PBEsol ΔSCF on r2SCAN+rVV10 geometries predicts that a surface Ir atom (bonded to 9 Ir, and to Si of the adsorbate; 0.1 Å above the adsorbate-free surface's top heavy atom) beside reacted SiMe3Cl (split into C3H9Si (on Ir) and Cl (on Ir)) on clean Ir(111) surface (θ = 0.98 nm⁻²) (remark: its lab check passed, but had no case like this; other products may be lower) has a core-level Ir 4f7/2 binding energy (from the Fermi level, calibrated to one measured line) of 60.37 eV and a core-level Ir 4f7/2 binding-energy shift (relative to the substrate's own line) of -0.44 eV.